First-principles data

## Co(0001)/HfGeO$_4$(001) interface
r2SCAN+rVV10 results
remark: this method failed a lab check: a work of adhesion's change between two substrates
work of separation: 1.26 J m⁻²
work of adhesion (capped at twice the metal surface energy): 1.26 J m⁻²
contact angle (CA): 120 °

## Cr(110)/NaF(110) interface
r2SCAN+rVV10 results
remark: this method failed a lab check: a work of adhesion's change between two substrates
work of separation: 0.91 J m⁻²
work of adhesion (capped at twice the metal surface energy): 0.91 J m⁻²
contact angle (CA): 135 °

## La(001)/B-ended TiB$_2$(0001) interface
r2SCAN+rVV10 results
work of separation: 4.36 J m⁻²
work of adhesion (capped at twice the metal surface energy): 1.68 J m⁻²
contact angle (CA): 0 °
interfacial separation: 2.14 Å

## tetragonal Ti$_5$Te$_4$(110)/foordite SnNb$_2$O$_6$(100)
r2SCAN+rVV10 results
remark: this method failed a lab check: work of separation
work of separation: 0.33 J m⁻²